First-principles data

According to DFT (PBEsol), AsMnTe₂ (R3̄m) (SL with (m, n) = (1, 1)) has a formation energy of 0.16 eV per atom.
According to DFT (r2SCAN), AgAu₈CuIn₂ (Pmmm) (SL with (m, n) = (1, 1)) has a density of states within about 0.4 eV of the Fermi level of 0.294 states/eV per atom.
At the PBEsol+DMFT level, FMoSe₂ (R3̄m) shows a calculated band gap of 0.00 eV.
According to SevenNet-0 (machine-learned potential), AgIn₄Ni (P4/mbm) (SL with (m, n) = (2, 2)) has a volume of 21.3 Å³ per atom.